Calculated properties

According to rev-vdW-DF2//r2SCAN+rVV10, the reaction O-H* + HfI4 → O-HfI3* + HI at a full inhibitor layer of butylphosphonic acid (bound by BuPO3H2 + OH* → PC4H10O3* + H2O; 3.3 per nm²) on amorphous HfO2 with 6.7 OH per nm² (1.19 nm² cell) (remark: not checked against measurements; from a constrained structure, not a true saddle; one patch of a glass that a learned potential made; the true top may be higher) has a ΔE_TS (vs. separated reactants) of 0.89 eV, a surface reaction barrier starting from the adsorbed state of 1.42 eV and a change in transition-state energy on inhibition, inhibited minus uninhibited, most favourable site on each surface of 2.61 eV.

At the a mean-field microkinetic model on optB88-vdW//rev-vdW-DF2 (worse than guessing on published processes) level, the NiSi thermal ALD recipe (first pulse: Ni(TMEDA)Cl₂, second pulse: SiH₄, substrate: Ni/Si-terminated NiSi(111)) (doses: 10 Pa for 2 s then 100 Pa for 10 s, with 5 s purges, tmeda: tetramethylethylenediamine) (remark: this model missed its lab check; growth from the precursor alone may be false; the model has no sink for the precursor's carbon, so any that stays limits growth; some by-products' volatility is assumed; self-limited growth, off the film's composition) shows a net per-cycle Ni growth at 200 °C of 2.3 atoms/nm² and a net per-cycle Si growth at 200 °C of 1.2 atoms/nm².

At the transition-state theory on rev-vdW-DF2//r2SCAN+rVV10 level, bis(ethylcyclopentadienyl)ruthenium adsorbed on a full inhibitor layer of butanal (bound by butanal → C4H7O* + ½ H2; 5.6 per nm²) on bare TiN(100) (1.78 nm² cell) (remark: not checked against measurements; with estimated vibrations) shows an Arrhenius desorption activation energy of the intact molecule at 250 °C of 0.56 eV, a log10 of the molecular desorption rate constant in s⁻¹ at 150 °C of 11.5 and a log10 of the molecular desorption rate constant in s⁻¹ at 250 °C of 12.8.

At the DFT-LDA level, a 3-layer stack of MoS2 in AbA BcB AbA stacking (sites lettered from the bottom, anions in capitals) (remark: not checked against measurements) shows an a (constrained to the monolayer lattice constant a_ML) of 3.120 Å, an electrostatic potential difference (vacuum above minus vacuum below) of 0.0 mV and a perpendicular 2D polarization P_⊥ (positive from bottom to top) of 0.000 pC/m.

According to r2SCAN-D4//ωB97X-D3(BJ), dissociative electron attachment to gas-phase In(CF₃)₃ forming CF₃⁻ and In(CF₃)₂ (remark: not checked against measurements) has a thermodynamic threshold energy at 0 K of 0.67 eV.

According to ωB97M-V/C-PCM//B3LYP-D4, the Si-O bond-breaking step in wet etching of Ga silicate by aqueous OH⁻ (cluster model Si(OH)₃-OGa(OH)₂(H₂O)) (associative attack at 1 molar etchant, with 3 more water molecules included explicitly) (remark: this method missed its lab check; the metal has fewer neighbors than in many solids, so may react far more easily than its film; the metal may hold too few waters; forms with a further bridge, which can be much lower, were left out) has a Δ‡G at 25 °C (greatest increase from the reactants or any preceding local minimum) of 108.5 kJ/mol and a decadic logarithm of the Eyring–Polanyi rate per bond in s⁻¹ at 25 °C with etchant at 1 mol dm⁻³ of -6.2.

According to HSE, a silicon vacancy defect (Vac_Si) in β-Si₃N₄ (most stable geometry for each charge state) (remark: not checked against measurements) has a relaxation volume (charge state -1, electron reservoir at the VBM) of -1.4 Å³ and a relaxation volume in charge state -1 with the Fermi level at the conduction band minimum of -3.6 Å³.

At the HSE06 on r2SCAN geometries level, an O atom (bonded to 3 In and 1 Ga; 3.67 Å from the defect) at an O vacancy holding two H (charge 0; as two H on metals; the missing O was bonded to 2 In and 2 Zn; nearest metals Zn at 2.0 Å, In at 2.1 Å, In at 2.2 Å, Zn at 2.5 Å and Zn at 3.4 Å) in amorphous indium gallium zinc oxide with an atomic ratio of In:Ga:Zn = 2:1:1 (remark: such values missed their lab check; a learned potential made the glass) shows an oxygen-17 quadrupolar coupling C_Q of 3.29 MHz.